Simulation summary

Tricarbonyl(trimethylenemethane)ruthenium adsorbed on monoclinic HfO2(001) (aminated, bridging NH2: 3.8 nm⁻², bridging OH: 3.8 nm⁻²) (supercell area of 1.06 nm²) was studied in ωB97M-V//r²SCAN+rVV10 (remark: not checked against measurements; a lower, reacted state exists; the slab has a lower form), where its energy change on adsorption of the intact molecule (negative if bound) equals -0.74 eV.
(cyclopentadienyl)tris(dimethylamido)hafnium adsorbed on O-precovered Ru(0001) (θ = 0.25 ML, hcp hollows, 2×2 structure) (supercell area of 1.01 nm²) was studied in RPBE//r²SCAN+rVV10 (remark: not checked against measurements; crowded by its periodic images; the adsorbed molecule has a nearly broken bond), where its energy change on adsorption of the intact molecule (negative if bound) equals 1.66 eV.
Bis(N,N'-diisopropylacetamidinato)cobalt adsorbed on bare copper(111) (supercell area of 1.48 nm²) was studied in rev-vdW-DF2//r²SCAN+rVV10 (remark: this method missed its lab check on desorption; a lower, reacted state exists; the adsorbed molecule has a nearly broken bond), where its energy change on adsorption of the intact molecule (negative if bound) equals -1.59 eV.
Within rev-vdW-DF2//r²SCAN+rVV10, dimethylbis(methylcyclopentadienyl)hafnium adsorbed on a full inhibitor layer of aniline (bound by aniline → C6H6N* + ½ H2; 2.7 per nm²), less one molecule per cell, on bare W(110) (1.48 nm² cell) (remark: not checked against measurements) is found to have an energy change on adsorption of the intact molecule (negative if bound) of -1.01 eV.
Bis(ethylbenzene)molybdenum adsorbed on SiO2(101) (α-cristobalite, 4.9 surface Cl/nm²) (supercell area of 1.63 nm²) was studied in r²SCAN+rVV10 (remark: not checked against measurements), where its energy change on adsorption of the intact molecule (negative if bound) equals -0.64 eV.
Within r²SCAN+rVV10, MoCl5 adsorbed on a full inhibitor layer of benzaldehyde (bound by benzaldehyde → benzaldehyde*; 2.2 per nm²), less one molecule per cell, on TiN (100), bare (supercell area of 1.78 nm²) (remark: not checked against measurements; the inhibitors move aside, over an unknown barrier) is found to have an energy change on adsorption of the intact molecule (negative if bound) of -5.69 eV.